Simulation summary

r²SCAN predicts that a neutral Nb vacancy (site 1 of 3) in TaNb3O10 (P1) (28-atom cell, from the pure elements) has an energy of formation of 13.42 eV.
HSE06 gives TiVInC (P63mc) (remark: doubtful: it includes the strain energy of another functional's geometry) a ΔH_f of -0.64 eV atom⁻¹.
PBEsol predicts that a Ga_In center in AgInSn (F-43m) (1 out of 8) (remark: doubtful) has a mean density of states in a window of roughly ±0.4 eV centred on E_F of 0.343 states/eV per atom.
HSE12 predicts that a neutral V_Ni center (12-fold site) in ZrNi5As (P4/mmm) (28-atom host supercell) has a mean density of states in a window of roughly ±0.4 eV centred on E_F of 0.271 states/eV per atom.
HSE06 predicts that PdCoNiRhO6 (R3) has a maximum local spin moment of 1.689 μB.
r²SCAN+D3(BJ)-ATM gives the (001) surface of ScZnSn (Pnma) (12.3 Å thin film) a mean density of states in a window of roughly ±0.2 eV centred on E_F of 0.497 states/eV per atom.
SCAN+rVV10 gives a neutral N_i center in La2PdAgGe2 (P-6m2) (24-atom host supercell, chemical potentials taken from the elemental phases) (remark: doubtful: it includes the strain energy of another functional's geometry) an energy of formation of -1.00 eV.
N12 gives RhAu3Cu4 (C2/m) a mean density of states in a window of roughly ±0.2 eV centred on E_F of 0.338 states/eV per atom.
AM05 gives Ca3IrIn3Ge2 (P31m) a mean density of states in a window of roughly ±0.4 eV centred on E_F of 0.519 states/eV per atom.
HSEsol gives MoRu3Al2 (P4/mmm) a mean density of states in a window of roughly ±0.2 eV centred on E_F of 0.428 states/eV per atom.
r²SCAN gives Ta3Mo2 (I4/mmm) a ΔH_f of -0.17 eV atom⁻¹.
r²SCAN+D3(BJ) predicts that a sheet of 1T-TiSSe (P3m1) (1 layer) has a ⟨d_NN⟩ of 2.460 Å, a thickness between the outermost atoms of 2.932 Å and a lattice parameter a of 3.471 Å.
r²SCAN+SOC predicts that the (100) surface of Hf2BN (Cmcm) (8.3 Å thin film) (remark: doubtful: it includes the strain energy of another functional's geometry) has a specific surface energy of 2.82 J/m².
r²SCAN+rVV10 predicts that the (10-10) surface of C14 TiCr2 (12.5 Å thin film) has a specific surface energy of 3.35 J/m².
r²SCAN predicts that Ti7C3N4 (R-3m) has a ΔH_f of -1.60 eV atom⁻¹.
PBEsol predicts that an As_S center (site 2 of 2) in YAgS2 (P2_12_12_1) (1 out of 16) has a computed maximum bandgap in the neighbourhood of the Fermi energy of 1.088 eV and a computed occupied-unoccupied gap of 0.000 eV.